r2SCAN meta-GGA run on InTi2B [P6_3/mmc, No. 194] finished: density = 5.67 g/cm³, energy above competing phases = 123 meV/atom, cohesive energy = 4.94 eV/atom, states at Fermi level = 0.58 per eV per atom
r2SCAN+rVV10 run on Ac3La2Te3 [P6_3/mcm, No. 193] finished: density = 8.14 g/cm³, cohesive energy = 4.71 eV/atom, states at Fermi level = 0.56 per eV per atom
r2SCAN meta-GGA run on TlCs2PCl6 [Fm-3m, No. 225] finished: computed band gap = 1.30 eV
r2SCAN meta-GGA run on YFeGa4 [Pmma], no spin finished: volume = 16.7 Å³ per atom
vdW-DF-cx run on Pb2TeBr2 [R-3m, No. 166] finished: formation energy = -0.66 eV per atom
r2SCAN+rVV10 run on AlInLi2S4 [Pc, No. 7] finished: formation energy = -1.30 eV per atom
r2SCAN+U run on FeLa3O5 [Cm, No. 8] finished: magnetic moment = 0.00 μB per atom
r2SCANh run on Ba3Hf2GeO9 [R-3m] finished: formation energy = -3.27 eV per atom
r2SCAN meta-GGA run on Eu6PbSnO2 [Fm-3m] finished: shear modulus = 39.7 GPa, Young's modulus = 96 GPa
r2SCANh run on γ-magnesium hydride [Pbcn, No. 60] finished: computed band gap = 4.92 eV
a learned potential, which relaxed it where DFT didn't run on RuBC3N3 [Imma, No. 74] finished: volume, as a learned potential alone relaxes it = 10.93 Å³ per atom, formation energy, as a learned potential alone relaxes it = 0.120 eV per atom, energy above rivals, as a learned potential alone relaxes it = 464 meV per atom
DFT (PBE) run on In9Ni2K [P6/mmm, No. 191] finished: formation energy = -0.13 eV per atom
r2SCAN meta-GGA run on Pb2Li10O7 [C2/m, No. 12] finished: volume = 11.1 Å³ per atom
DFT (PBE) run on MgTeO3 [Pnma] finished: computed band gap = 3.29 eV
DFT (PBE) run on Bi2HgCs6 [Fm-3m, No. 225] finished: formation energy = -0.08 eV per atom
r2SCAN+rVV10 run on potassium hexaiodorhenate(IV) [P2_1/c, No. 14] finished: shear modulus = 6 GPa, Young's modulus = 15 GPa
r2SCAN meta-GGA run on Yb4SrSi5O17 [P2_1/m, No. 11] finished: computed least direct gap = 0.93 eV
r2SCAN+rVV10 run on Li4KBr5 [Cmc2_1, No. 36] finished: density = 2.80 g/cm³, energy above competing phases = 41 meV/atom, cohesive energy = 3.23 eV/atom
r2SCAN meta-GGA run on Rh3MgB [Pm-3m, No. 221] finished: magnetic moment = 0.00 μB per atom
r2SCAN meta-GGA run on NaSbSe2 [P-1, No. 2] finished: formation energy = -0.73 eV per atom
r2SCAN+rVV10 run on IrTeBr [F-43m, No. 216] finished: magnetic moment = 0.00 μB per atom
r2SCAN meta-GGA run on ZnMgSr2Si2 [Pmc2_1, No. 26] finished: volume = 24.9 Å³ per atom
PBEsol+DMFT at 600 K with a fixed double counting, paramagnetic run on MnCuS2 [I-42d, No. 122], double counting: fixed, kelvin: 600 finished: paramagnet's gap by DMFT = 0.0 eV, paramagnet's largest lasting local moment along one axis by DMFT = 4.1 μB, largest instantaneous local moment along one axis by DMFT = 4.24 μB
r2SCAN meta-GGA run on Na7Gd3O10 [P-3m1, No. 164] finished: formation energy = -2.22 eV per atom
r2SCAN meta-GGA run on Li2AuAs [F-43m] finished: magnetic moment = 0.00 μB per atom
HSEsol run on HgAgRbTe2 [I-4m2, No. 119] finished: computed band gap = 0.87 eV
r2SCAN meta-GGA run on scandium oxyfluoride [P2_13, No. 198] finished: magnetic moment = 0.00 μB per atom
DFT (PBE) run on C14 Laves phase Zn2Mg finished: formation energy = -0.14 eV per atom; vs observed: formation enthalpy = -32.7 kJ/mol (Zn2Mg type (C14), 298 K)
HSE06 hybrid DFT run on PtCaSb [Pnma, No. 62] finished: computed band gap = 0.00 eV
r2SCAN+rVV10 run on MnBiTe2I [R3m, No. 160] finished: computed least direct gap = 1.57 eV
r2SCAN meta-GGA run on sodium trioxovanadate(V) [Cmcm, No. 63] finished: magnetic moment = 0.00 μB per atom
HSE06 hybrid DFT run on Lu3LiO5 [C2, No. 5] finished: volume = 13.1 Å³ per atom